* cubic MgNi3O4 (Pm-3m, cubic): HSEsol calculated smallest valence-to-conduction band separation at the same k-point 4.93 eV, density ρ 6.21 g cm⁻³, energy above the lowest-energy combination of other phases -11 meV/atom
* NiCu2ZnGa (I4mm), (110) surface, no spin: r2SCAN meta-GGA E_vac − EF 4.83 eV
* tetragonal HgSnAs2 (I-42d, tetragonal): r2SCAN+rVV10 modulus of rigidity 25 GPa, modulus of elasticity 66 GPa
* rhombohedral Mg3MoO6 (R-3, rhombohedral): r2SCAN meta-GGA E_f -2.62 eV atom⁻¹
* tetragonal Re8CuAl5 (P4/nmm, tetragonal): r2SCAN meta-GGA calculated Eg 0.00 eV
* tetragonal Li2PdAg2 (I4/mmm, tetragonal): rev-vdW-DF2 E_f -0.26 eV atom⁻¹
* AlB2-type scandium diboride, spin-orbit: if heavy: phonons alone in r2SCAN, at 300 K phonon-limited electrical resistivity at 300 K 8.65 micro-ohm cm, electron λ_mfp (300 K, r2SCAN, any SOC correction applied) 13.5 nm [lab value: resistivity 55 μΩ cm (293 K, approximate, read from a figure)]
* orthorhombic ordered Sn0.375Ge0.5Si0.125 (Pmn2_1, orthorhombic): HSE06 hybrid DFT calculated Eg 0.36 eV
* monoclinic LaAuO2 (P2/c, monoclinic): r2SCAN, with a core hole average O 1s binding energy (core-hole method) 529.57 eV, range of O 1s core-level binding energies across sites 1.00 eV
* Sm3VO7 (P21/c): r2SCAN meta-GGA (remark: 4f moments left out) magnetization M 0.00 μB per atom
* rhombohedral Bi2MgTe4 (R-3m, rhombohedral): vdW-DF-cx mean atomic volume 32.4 Å³/atom
* cubic ZnPt3O4 (P-43n, cubic): r2SCAN meta-GGA magnetization M 0.00 μB per atom
* LiMg6Ga3 (P63mc): DFT (PBEsol) modulus of rigidity 19 GPa, modulus of elasticity 49 GPa
* cubic Na2Cd11 (Pm-3, cubic): r2SCAN meta-GGA calculated Eg 0.00 eV
* hexagonal AgZn2Ga (P-6m2, hexagonal): r2SCAN+rVV10 density ρ 8.22 g cm⁻³, E_coh per atom 2.36 eV atom⁻¹, N(EF) 0.22 per eV per atom
* orthorhombic ScIn2S4 (Cmmm, orthorhombic): r2SCAN+rVV10 mean atomic volume 22.2 Å³/atom
* orthorhombic Tl2Ca2O5 (Cmcm, orthorhombic), (130) facet: r2SCAN meta-GGA VBM depth below vacuum 5.00 eV
* cubic Na16In4GeTe12 (I23, cubic), gap: HSE06, wavelength: 248, thickness: 500: HSE06 (with r2SCAN's spin-orbit coupling added) calculated band-gap energy (incl. SOC) 1.66 eV, calculated offset of the smallest direct gap above the band gap in the presence of spin-orbit interaction 0.00 eV
* MgNb6O16 (P-1): DFT (PBEsol) mean atomic volume 12.0 Å³/atom
* triclinic B4O3N2 (P1, triclinic): HSE06 hybrid DFT calculated smallest valence-to-conduction band separation at the same k-point 6.26 eV
* InTh3N5 (P4/ncc): r2SCANh mean atomic volume 16.4 Å³/atom
* trigonal Fe3CoSi4 (P3, trigonal): DFT (PBEsol) calculated Eg 0.00 eV
* tetragonal BiZnAlSe4 (P4/nnc, tetragonal), (100) facet: r2SCAN+rVV10 surface energy 0.35 J/m2
* rhombohedral NaScSe2 (R-3m, rhombohedral), temperature: 300, grain: 20: Boltzmann equation in PET-MAD, on a structure that the potential relaxed and DFT didn't average lattice thermal conductivity at 300 K for a grain size of 20 nm (BTE, machine-learning potential) 3.01 W m⁻¹ K⁻¹